According to transition-state theory on optB88-vdW//r2SCAN+rVV10 (no better than guessing on published processes), the initial uptake of RuO4 with no inhibitor on bare Ru(0001) versus α-cristobalite SiO2(101) with 4.9 OCH3 per nm² (precursor gas at 10 Pa) (remark: r2SCAN+rVV10 missed its lab check on sticking probabilities; first steps on ideal surfaces, not a film's selectivity; this approach missed its lab check on selectivity; uptake on Ru(0001) may be too high) has a log10 of the uptake rate on Ru(0001) over that on methoxylated cristobalite (150 °C) of 9.2, a log10 of the uptake rate on Ru(0001) over that on methoxylated cristobalite (250 °C) of 8.3 and a log10 of the uptake rate on Ru(0001) over that on methoxylated cristobalite (350 °C) of 7.7.